DFT results

[r2SCAN] O at the Σ19 (116)[1-10] symmetric tilt grain boundary in bcc Mo, Mo-site substitution, d = 0.2 Å from the GB plane, GB area per solute 0.61 nm² (remark: this method missed its lab check; the solute relaxes over 1 Å off that site): E_seg relative to an interstitial site in bulk Mo (negative if bound) = -1.92 eV
[r2SCAN+rVV10] bare ruthenium (0001) substrate, band of the in-plane vibration of H bonded to three Ru (the lower in wavenumber of 2 such; one mode per cell) at the reacting site after the step H2O → OH* + H* (H2O dissociates at a bond to H), 1.0 nm² supercell (remark: such values missed their lab check in r2SCAN+rVV10; the product may have lower forms): harm. freq. = 780 cm^-1, harmonic wavenumber with deuterium substituted for hydrogen = 552 cm^-1
[binary-encounter-Bethe (BEB) theory on Hartree-Fock orbitals with an ωB97M-V threshold] gaseous ZnH(hmds), name: (bis(trimethylsilyl)amido)hydridozinc (remark: not checked against measurements): peak total electron-impact ionisation cross-section = 28.2 Å², electron energy at the peak of the ionisation cross section = 74 eV
[rev-vdW-DF2] the reaction HF* → F* + H* on Rh(111) precovered with 11.9 O per nm², 1.01 nm² cell (remark: this method missed its lab check on clean surfaces' barriers): transition-state energy relative to the adsorbed reactant = 1.11 eV, activation barrier for the back reaction starting from separately adsorbed products = 0.39 eV, TS energy vs. gas-phase reactant = 0.93 eV, transition-state energy relative to that on the clean surface, both referenced to the gas phase = 0.55 eV